First-principles data

DFT (r2SCAN) predicts that a Zn atom (with a share of the trapped electrons; neighbours O at 1.96 and 2.01 Å; nearest metal Zn at 2.45 Å; 1.54 Å from the defect) at an O vacancy with one H 3.9 Å away (charge -1; as H on metal; the missing O was bonded to 1 Ga and 3 Zn; the metals nearest to the vacant site are Zn at 1.5 Å, Zn at 1.6 Å, Zn at 1.8 Å, Zn at 2.0 Å and Zn at 3.3 Å) in gallium zinc oxide (amorphous, 1 Ga per 2 Zn) (remark: such values missed their lab check; a learned potential made the glass; metals trap two of the electrons, and in HSE06 such forms are almost never as stable as charge +1) has a ⁶⁷Zn quadrupole coupling constant (C_Q) of 43.8 MHz and an electric-field-gradient (EFG) asymmetry η of 0.28.